[ωB97M-V/SMD//B3LYP-D4 with no outer waters] [AsO(C2H4NO2)2(OH)2]− in water, trigonal bipyramidal, singlet, ligand bound by 2 amine N; ligand, in any protonation state: glycinate: lowest Wiberg bond order from As to the ligand's amine N = 0.44, highest Wiberg bond order from As to the ligand's amine N = 0.45, Wiberg bond order from As to oxo = 1.12, Wiberg bond order from As to hydroxide = 0.79